r2SCAN predicts that Be₂CuPd (Fm3̄m) has a net magnetization of 0.00 μB per atom.